formula; symmetry; system; method; remark; conduction-band effective mass [m₀]
monoclinic Se3S2; Cc; -; MS-PBEl; -; 0.81
rhombohedral Mg5ZnSSe5; R3; -; PBEsol; -; 0.18
orthorhombic CaN6; Fddd; -2.4% biaxial strain in the (100) plane; LDA; -; 0.81
orthorhombic CS2; Cmce; -; r2SCAN-L; doubtful; 1.76
Al3BAs3Sb; Amm2; -; OFR2; -; 0.19
triclinic C10H14MgN4O8; P-1; -; LDA; doubtful; 2.70
tetragonal CsNaBr2; P4/nmm; on the lattice of CsAgBr2; HSE06; -; 0.36
tetragonal LuHf2NbO8; I-4m2; -; PBEsol; doubtful: two programs disagree under PBEsol; 1.11
Al4CO4; Cmc21; -; LAK; -; 0.40
tetragonal MgTl2CdF6; P4/mmm; at 6 GPa; GLLB-SC; -; 0.51
tetragonal BeCdSi2As4; I-4; -; HSE12s; doubtful; 0.32
monoclinic Ba2GeO4; P21/c; on the lattice of Sr2GeO4; r²SCAN; -; 0.55